| compound | symmetry | case | functional | remark | result |
|---|---|---|---|---|---|
| iron metagermanate clinopyroxene | - | at 600 K | r2SCAN+U | - | lattice thermal conductivity κ_L of an individual 100 nm crystallite along the a axis 2.8 W/m-K; lattice thermal conductivity κ_L of an individual 100 nm crystallite along the b axis 2.4 W/m-K; lattice thermal conductivity along the c axis within a single 100 nm grain 3.6 W/m-K |
| BaPr₂MnS₅ | I4/mcm, tetragonal | - | r2SCAN | without LO-TO splitting | highest Γ-point phonon frequency 384 cm-1 |
| scandium(III) selenide | Fddd, orthorhombic | mobile holes (h⁺) | HSE06 + spin-orbit coupling | - | Seebeck coefficient (1e+18 cm⁻³ doping, 600 K) 535 uV/K; Seebeck coefficient (1e+19 cm⁻³ doping, 600 K) 339 uV/K; Seebeck coefficient (1e+20 cm⁻³ doping, 600 K) 157 uV/K; Seebeck coefficient (1e+21 cm⁻³ doping, 600 K) 42 uV/K |
| HgCdAsBr | Pmma | - | r2SCAN+rVV10 and r2SCAN | - | Raman shift Δν̃ of the most intense peak 176 cm-1; percent of the area under the Raman spectrum due to the strongest band 33; Raman efficiency of the strongest peak 1400 ×10⁻⁹ per cm per sr; total Raman scattering efficiency S 4200 ×10⁻⁹ per cm per sr; directionally averaged high-frequency permittivity 6.27 |